Calculated properties

TiNbCo$_2$Pt$_2$Al$_2$ (No. 47), superlattice, 2/2 stacking; r2SCAN; average distance from Nb to its 12 nearest neighbors 2.727 Å